Task: estimate the PBEsol on r2SCAN geometries result for Zr diffusing by the vacancy mechanism in TiSi2 (space group Cmcm) (Ti-site substitution plus Ti vacancy, a < c < b cell convention, element-rich limits at the elemental phases or spontaneous vacancy onset, ignoring other compounds) (remark: the same calculation in r2SCAN missed its lab check; an upper bound; diffusion in real samples may be far faster).
Answer: Ea for diffusion, equilibrium cv, Ti-rich 8.60 eV and Ea for diffusion, equilibrium cv, Si-rich 6.59 eV

Task: estimate the DD-PBE0 on HSE06 geometries result for Si on Ge's site next to interstitial H in diamond-cubic Ge (space group Fd-3m) (at the measured lattice, charge 0, spin 1/2, about C3v symmetry, nucleus: Ge with 4 Ge at 2.44 to 2.45 Å, 7.66 Å from the atom with the most spin, mean of 3 alike) (remark: this charge is never the stable one; probably depends on the cell's size; the isotropic part lacks core polarization).
Answer: isotropic ⁷³Ge hyperfine constant -9.72 MHz and ⁷³Ge axial hyperfine parameter b (defined by A∥ = a + 2b) -0.08 MHz

Task: estimate the PBEsol result for randomly placed interstitial O atoms in VSi2 (space group P6222) (concentration of 3.2 per 100 lattice sites, magnetic moments initialized parallel) (remark: the interstitials may not be on their most stable site).
Answer: density 4.70 g/cm3 and relative volume difference from the pristine crystal with the same number of sites (uncertain by 0.5 percentage points or more) 2.4 %

Task: estimate the HSE06 on r2SCAN geometries result for a Zn atom (bonded to 4 O at 1.93 to 2.00 Å) in amorphous InGaZnO_x (In/Ga/Zn molar ratio 5/1/6) (pristine, quenched model 5) (remark: such values missed their lab check; a learned potential made the glass).
Answer: QCC C_Q for Zn-67 9.9 MHz

Q: What does RPBE//r2SCAN+rVV10 give for the etch step *HfF4 + *O + HF(g) + HF(g) → *HfF4-F + *O-H + HF(g) (HF splitting its H-F bond over HfF4 and O, with a second HF as the proton's relay) on F-covered monoclinic HfO2(-111), 18.3 F atoms/nm² (starting geometry around one Hf atom: Hf-O bonds of 1.96, 1.98, 2.22 Å, Hf-F bonds of 2.01, 2.05, 2.14, 2.34 Å, in a cell of 1.31 nm²) (remark: not checked against measurements; a better way to the gas may need less; the product is barely a minimum; the surface is metastable, as it has a lower form)?
A: The product desorption energy is 0.11 eV.

Q: What does HSE06 (relaxed in HSE06) + transition-state theory with r2SCAN prefactors give for hydrogen interstitial (H_i) in amorphous Sn-Zn oxide with Sn:Zn = 1:1 (155-atom cell, configuration 4) (remark: a learned potential made the glass; the activation energy is too high, to judge by measurements on In-Ga-Zn oxides)?
A: The base-10 logarithm of the defect diffusivity in cm²/s at 100 °C in the +1 charge state is -17.7, the base-10 logarithm of the defect diffusivity in cm²/s at 200 °C in the +1 charge state is -14.3, the base-10 logarithm of the defect diffusivity in cm²/s at 300 °C in the +1 charge state is -12.0 and the base-10 logarithm of the defect diffusivity in cm²/s at 400 °C in the +1 charge state is -10.5.

Task: estimate the PBEsol with spin–orbit coupling + Landauer transport result for O at the Σ5 (310)[001] symmetric tilt grain boundary in bcc W (interstitial, 3.15 solute atoms per nm²) (remark: the same calculation in r2SCAN missed its lab check on pure metals' clean boundaries; the solute changed the boundary's structure; may not be converged).
Answer: excess specific resistance relative to the clean boundary 0.37 fΩ m², RA product 1.61 fΩ m², average reflection probability R 56.5 % and Landauer–Büttiker conductance per unit area 0.3507 ×10¹⁵ S/m²

Q: What does HSE06 give for near-interface O interstitial in GeO2/Ge(001) (Δz = 1.2 Å into Ge from interface 1, 2 Ge bonded in the 0 state, 2 Ge in the -2 state) (remark: one site in one model; one charge is only metastable; the defect moves or rebonds away from this site; not converged with the cell's size; this method missed its lab check; includes rebonding)?
A: The mass-weighted displacement ΔQ between charge states 0 and -2 is 12.7 amu^½ Å.

Task: estimate the LAK on r2SCAN geometries result for a Zn atom (bonded to 4 O; 3.61 Å from the defect) at an O vacancy (charge 0; the missing O was bonded to 3 Ga; nearest metals Ga at 1.5 Å, Ga at 1.9 Å, Ga at 2.1 Å, Zn at 3.2 Å and Zn at 3.6 Å) in Ga-Zn-O in the amorphous phase (Ga:Zn at. ratio 1:1) (remark: such values missed their lab check; a learned potential made the glass; includes a lasting rearrangement of the glass; the sign means little, as η is near 1).
Answer: QCC C_Q for Zn-67 9.7 MHz

Task: estimate the r2SCAN result for an O atom (bonded to 2 In and 1 Ga; 2.13 Å from the defect) at an O vacancy with one H 4.3 Å away (charge +1; as H on metal; the missing O was bonded to 1 In and 2 Ga; the metals nearest to the vacant site are Ga at 1.9 Å, In at 2.0 Å, Ga at 2.3 Å, In at 2.9 Å and Ga at 3.5 Å) in In-Ga-O in the amorphous phase (In:Ga at. ratio 1:2) (remark: not checked against measurements; a learned potential made the glass; without the cell's charged background, about 0.2 eV higher per unit of positive charge; with the core hole its sign may differ).
Answer: initial-state oxygen 1s core-electron binding energy minus its mean value in the film without defects 0.42 eV and O 1s BE shift (initial state only, same atom, defective minus pristine) 0.19 eV

Q: What does HSE06 on r2SCAN geometries give for a Zn atom (bonded to 4 O; 3.29 Å from the defect) (the lower in coupling of 2 such) at an O vacancy with one H 2.0 Å away (charge -1; as H on metal; the missing O was bonded to 1 In and 3 Zn; the metals nearest to the vacant site are In at 1.6 Å, Zn at 1.9 Å, Zn at 2.1 Å, Zn at 2.6 Å and Zn at 3.3 Å) in In-Zn-O in the amorphous phase (In:Zn at. ratio 1:1) (remark: such values missed their lab check; a learned potential made the glass; it may ionize in a larger cell; metals trap two of the electrons, and in HSE06 such forms are almost never as stable as charge +1)?
A: The QCC C_Q for Zn-67 is 18.8 MHz.

Task: estimate the LDA on r2SCAN+rVV10 geometries result for a short-circuited RuAl(110)/Hf0.5Zr0.5O2(001)/RuAl(110) capacitor with a ferroelectric Pca2_1 film (8 cation planes thick, ordered alloy, CsCl-type RuAl strained to fit the film, abrupt single-domain model, polarization counted from cubic fluorite, with 1/2 O removed and 1/2 N added for each outermost cation at its top interface) (remark: not checked against measurements).
Answer: ferroelectric modulation of the two-interface mean electron barrier (P↑ minus P↓) 0.00 eV and [E(P↑) − E(P↓)]/A -0.03 J/m2

Task: estimate the optB88-vdW on rev-vdW-DF2 geometries result for an ordered monolayer of the phosphonic acid C11H23O3P (R-PO(OH)2 → RPO3H* + ½ H2, R = undec-10-enyl) on bare Cu(100) (3.94 molecules per nm², 1 per cell) (remark: not checked against measurements; noisy by about 0.05 eV).
Answer: WF of the uncoated surface 4.84 eV

Task: estimate the optB88-vdW//rev-vdW-DF2 result for the reaction Al(CH3)2(Cp)* → Al(CH3)(Cp)* + CH3* on Al/Cu-terminated η2-CuAl(001) (axes b < c < a) (remark: this method puts whole depositions too far uphill).
Answer: reaction energy at infinite separation of the adsorbed species -0.18 eV

Q: What does r2SCAN give for Pd on Zr's site in HfZrO4 (space group P21) (an ordered alloy) (remark: this charge state isn't settled)?
A: The shortest Pd–O bond length, q = +4 is 1.95 Å, the off-center displacement of Pd (charge state +4) is 0.49 Å, the shortest Pd–O bond length, q = -2 is 2.01 Å and the off-center displacement of Pd (charge state -2) is 0.31 Å.

Task: estimate the r2SCAN molecular dynamics result for the recoil ejection of SiCl from the surface of α-cristobalite SiO2(101) at a coverage of 4.9 Cl/nm² (COM kick to SiCl along the outward normal, 3 Si-O bonds to slab, group's Si at depth 1.88 Å from topmost atom, A_cell = 1.63 nm², T = 0 K) (remark: not checked against measurements; a weaker kick already tears the group apart; the threshold for a recoil of one of its atoms alone could be quite different).
Answer: recoil ejection threshold 38.0 eV and recoil threshold energy normalised by the frozen-atom removal energy 2.41

Task: estimate the HSE06 result for a substitutional Sn impurity at the C site (SnC) in Si2CN4 (space group Aea2) (remark: the host's gap may be too narrow).
Answer: trap level Et − Ev (0/-1) 2.75 eV, trap depth Ec − Et (0/-1) 3.03 eV, trap level Et − Ev (-1/-2) 3.45 eV and trap depth Ec − Et (-1/-2) 2.34 eV

Q: What does r2SCAN give for Sn diffusing by the vacancy mechanism in WC (space group P-6m2) (W-site substitutional–vacancy pair, vacancy also on the W site) (remark: this method missed its lab check)?
A: The activation energy for diffusion with a frozen-in vacancy concentration is 3.26 eV.

Q: What does HSE06-D3(BJ)//r2SCAN+rVV10 give for the etch step *ZrBr + HBr(g) → *ZrBr-Br + H (on 1 O), where Br is shared with Zr (HBr splitting its H-Br bond; once the site has reacted with 1 HBr) on adsorbate-free m-ZrO2(-111) (1.33 nm^2 surface supercell) (remark: not checked against measurements; other bonds change too; the product isn't quite the equation's)?
A: The E(product) − E(separated reactants) is -1.26 eV.

Q: What does r2SCAN on PBEsol geometries give for amorphous Ir50Ti50 (melt-quenched) (remark: a learned potential made the glass)?
A: The electronic density of states at the Fermi energy is 0.70 states/(eV atom).

Q: What does r2SCAN give for aluminum substituting for indium near the interface of amorphous Al2O3 on amorphous In3GaZn2O8 (5-coordinated site (all O) in amorphous Al2O3, 0.1 Å away from interface 1) (remark: one site in one model; one charge is only metastable; the glass itself may hold the carrier; the same calculation in HSE06 missed its lab check)?
A: The +1/0 CTL referenced to the VBM of amorphous In3GaZn2O8 is 0.01 eV.

Task: estimate the PBE0-D3(BJ)/SMD//B3LYP-D4 result for the aqueous cleavage of the Si-N bond of Si(NHSiH3)F2-NHSiH3 (a cluster model of silicon nitride) by HF2⁻ with NH4⁺ (3 further explicit waters, etchant at 1 mol/L, its parts already together, associative path) (remark: this method missed its lab check).
Answer: free energy of the pre-reaction complex with respect to the isolated reactants at 25 °C 21.1 kJ/mol, ΔG of TS1 for Si-F bond formation at 25 °C with respect to the separate reactants 36.8 kJ/mol, relative Gibbs energy of intermediate 1 (adduct, 25 °C, separated reactants = 0) 3.3 kJ/mol, G(TS2, 2 H transfers) − G(separated reactants) at 25 °C 17.5 kJ/mol, Gibbs free energy of the second intermediate (adduct) relative to the separated reactants at 25 °C 0.5 kJ/mol and relative Gibbs energy of the third transition state (Si-F bond formation, 25 °C, separated reactants = 0) 24.2 kJ/mol

Task: estimate the r2SCAN+rVV10 result for Fe_2/CH3–Si(111) (one CH3 on each top-layer Si atom) (lowest-energy non-flat-lying structure) (remark: an atom lies within the surface; the lowest form lies wholly beneath the top layer).
Answer: shortest Fe-Fe distance in the cluster 2.37 Å, min. distance to a surface hydrogen atom 2.21 Å, total Hirshfeld spin moment of the cluster 3.9 Bohr magnetons and adhesion energy relative to the free cluster frozen in its supported geometry (positive = bound) 3.54 eV

Task: estimate the PBEsol result for non-polar orthorhombic HfO2 (space group Pbcn) co-doped with 6.25 cat.% Si and 6.25 cat.% Sn (unstressed, disorder represented by a single Hf28Si2Sn2O64 quasirandom cell) (remark: not checked against measurements).
Answer: theoretical band gap (counting any defect levels) 4.01 eV

Q: What does HSE06 give for an added N atom (bonded to 1 Si at 1.70 Å, 2 Zn at 1.95 to 2.20 Å and 1 In at 2.13 Å; 0.3 Å into the amorphous InGaZnO4 from the interface) at an O vacancy with 2 N in place of 2 O beside it (charge 0; 1.0 Å into the amorphous InGaZnO4 from the interface) in a stack of amorphous InGaZnO4 with an amorphous SiO2 overlayer (remark: one small model of the interface; includes a wider rearrangement of the stack)?
A: The net charge on N from ground-state IAO population analysis is -1.34 e.

Q: What does harmonic transition-state theory on RPBE//rev-vdW-DF2 give for SiH2Cl2* → SiHCl2* + H* on F-precovered, Si-terminated Mo3Si(110) (14.8 F/nm²) (cell cross-section 1.35 nm^2) (remark: the surface itself rearranges; the layer rearranges into a lower form than its reference; it may split as it lands; the layer has a lower arrangement that the search missed; counts from the reactant's rearranged layer; may include a further rebuilding of the surface; the reactant is unbound in this method, so this means little)?
A: The lg(k_fwd/s⁻¹) at 200 °C is -13.7, the lg(k_fwd/s⁻¹) at 300 °C is -9.3 and the lg(k_fwd/s⁻¹) at 400 °C is -6.2.

Task: estimate the RPBE result for F/Pd(100) (single adatom) (remark: not checked against measurements; the slab's magnetism may be an artefact).
Answer: Eb of the adatom relative to the free atom (negative = bound) -3.151 eV

Q: What does harmonic transition-state theory on RPBE//rev-vdW-DF2 give for the reaction Rh(hfac)(CO)2* → Rh(CO)2* + hfac* on Rh(111) precovered with 11.4 Al per nm² (1.57 nm² cell, hfac: hexafluoroacetylacetonate) (remark: the layer has a lower arrangement that the search missed; the surface itself rearranges; the search may have missed a lower arrangement of the layer; may be too fast, as any rise to the separated fragments isn't counted)?
A: The log10 of the reaction probability per gas-surface collision at 300 °C is 0.0.

Q: What does r2SCAN+rVV10 give for the etch step CCl4(g) → CCl (on 3 Ti) + 3 Cl (each on 3 Ti) (CCl4 breaking its C-Cl bond) on bare TiN(111), ending in Ti (0.93 nm² cell) (remark: not checked against measurements; no saddle was found; r2SCAN+rVV10's magnetism here may be an artefact)?
A: The Ea from the initial state of the path is 0.00 eV.

Q: What does HSE06 give for a pair made of the O vacancy and a substitutional Li impurity at the Ga site (VO–LiGa) in beta-Ga2O3 (space group C2/m) (charge -1, spin 1/2, on the O site with 3 Ga at a mean 1.91 Å and the Ga site with 6 O at a mean 2.00 Å, about C1 symmetry, nucleus: O with 3 Ga at 1.84 to 1.95 Å, 3.53 Å from the atom with the most spin) (remark: this charge is never the stable one)?
A: The isotropic hyperfine interaction with the oxygen-17 nucleus is -13.2 MHz, the axial component of the ¹⁷O hyperfine tensor, (A∥ − A_iso)/2 is -2.33 MHz, the ¹⁷O nuclear quadrupole coupling e²Qq/h is 5.82 MHz, the quadrupolar asymmetry parameter ηQ is 0.34, the net unpaired spin inside the atomic Voronoi polyhedron is 0.018 electrons and the s contribution to the site's PAW-sphere spin magnetisation is 0.002 electrons.

Q: What does rev-vdW-DF2//r2SCAN+rVV10 give for the ligand transfer F* + B(CH3)3 → CH3* + BF(CH3)2, which hands CH3 to a top Al atom (originally bonded to 6 F) on (01-12) surface of α-AlF3 at its hexacoordinate site (1.92 nm^2 surface supercell) (remark: not checked against measurements)?
A: The ΔE_min of the bound states found relative to the separated reactants is -0.78 eV and the ΔE from the most strongly bound state found to the isolated products is 1.21 eV.

Task: estimate the r2SCAN result for layered hexagonal (held flat) AlN with O on 6.25% of the anion sites and compensating vacancies on 2.08% of the cation sites (clamped to the wurtzite phase's (0001) plane at -2% biaxial strain, Al47N45O3 cell) (remark: not checked against measurements).
Answer: a lattice parameter 3.046 Å and cell parameter c 4.522 Å